Simulation summary

DFT (r2SCAN) run on cubic indium(III) phosphide (F-43m), Sn replacing In adjacent to a P-on-In antisite defect (SnIn–PIn), charge +1 (remark: such values missed their lab check, which had only other elements; one k-point can split like atoms by about 0.3 eV) finished: initial-state chemical shift of the P 2p binding energy with respect to the defect-free host, averaged over 2 atoms located 4.0 Å from the center of the defect = 0.53 eV, initial-state chemical shift of the In 3d binding energy with respect to the defect-free host, averaged over 2 atoms located 4.7 Å from the center of the defect = 0.16 eV, defect-induced change in the 3d binding energy of one indium atom 5.2 Å from the center of the defect (initial-state model, relative to the perfect crystal) = 0.16 eV, defect-induced change in the 2p binding energy of one phosphorus atom 5.3 Å from the center of the defect (initial-state model, relative to the perfect crystal) = 0.12 eV, defect-induced change in the 2p binding energy of one phosphorus atom 5.5 Å from the center of the defect (initial-state model, relative to the perfect crystal) = 0.48 eV, initial-state chemical shift of the P 2p binding energy with respect to the defect-free host, averaged over 2 atoms located 5.8 Å from the center of the defect = 0.12 eV
DFT (r2SCAN) run on zinc-blende GaP (F-43m), Cd on Ga's site next to Te on P's site, charge 0 (remark: such values missed their lab check, which had only other elements; one k-point can split like atoms by about 0.3 eV) finished: initial-state chemical shift of the P 2p binding energy with respect to the defect-free host, averaged over 3 atoms located 3.1 Å from the center of the defect = -0.42 eV, initial-state chemical shift of the Ga 2p binding energy with respect to the defect-free host, averaged over 3 atoms located 3.3 Å from the center of the defect = 0.22 eV, initial-state chemical shift of the Ga 2p binding energy with respect to the defect-free host, averaged over 2 atoms located 4.0 Å from the center of the defect = -0.09 eV, initial-state chemical shift of the Ga 2p binding energy with respect to the defect-free host, averaged over 3 atoms located 4.8 Å from the center of the defect = -0.14 eV, initial-state chemical shift of the P 2p binding energy with respect to the defect-free host, averaged over 3 atoms located 5.1 Å from the center of the defect = 0.11 eV